DFT results

indium gallium oxide (amorphous, 3 In per 1 Ga), no defects / r2SCAN (remark: such values missed their lab check; a learned potential made the glass) / average magnitude of the ⁷¹Ga quadrupole coupling constant C_Q, maximum of 8 quenched samples 18.3 MHz / 1σ scatter of the mean absolute C_Q = e²qQ/h of ⁷¹Ga over 8 quenched samples 1.3 MHz
amorphous Ga-Zn oxide (Ga:Zn = 1:1), 36 Ga atoms, defect-free, quenched sample 4 / r2SCAN with semicore states (remark: such values missed their lab check; a learned potential made the glass) / average magnitude of the ⁷¹Ga quadrupole coupling constant C_Q over all Ga atoms 17.3 MHz / average magnitude of C_Q(⁷¹Ga) for the 28 Ga atoms bonded to 4 O 17.7 MHz / average magnitude of C_Q(⁷¹Ga) for the 8 Ga atoms bonded to 5 O 15.9 MHz
a-InGaZnO (In:Ga:Zn = 2:1:3), 12 Ga atoms, melt-quench model no. 5, without defects / r2SCAN with semicore states (remark: such values missed their lab check; a learned potential made the glass) / average magnitude of the ⁷¹Ga quadrupole coupling constant C_Q over all Ga atoms 18.2 MHz / average magnitude of C_Q(⁷¹Ga) for the 9 Ga atoms bonded to 4 O 17.9 MHz / average magnitude of C_Q(⁷¹Ga) for the 3 Ga atoms bonded to 5 O 19.0 MHz